Simulation summary

HSEsol+SOC predicts that Pb₇Ge₄Si (P3m1) has a theoretical band gap of 0.00 eV.